Simulation summary

compound  case  theory  remark  result
amorphous mixed oxide of indium, gallium and zinc in the atomic proportions 1:3:6  Zn atom (bonded to 4 O; 1.72 Å from the defect) at an O vacancy (charge +2; the missing O was bonded to 1 Ga and 3 Zn; nearest metals Zn at 1.7 Å, Ga at 2.3 Å, Ga at 2.6 Å, Zn at 2.8 Å and Zn at 2.8 Å)  HSE06 on r2SCAN geometries  such values missed their lab check; a learned potential made the glass; includes a lasting rearrangement of the glass  QCC C_Q for Zn-67 38.4 MHz
amorphous In-Zn oxide (In:Zn = 1:5)  Zn atom (bonded to 4 O at 1.93 to 2.01 Å), defect-free, quenched sample 3  r2SCAN  such values missed their lab check; a learned potential made the glass  QCC C_Q for Zn-67 20.7 MHz; electric field gradient asymmetry parameter 0.23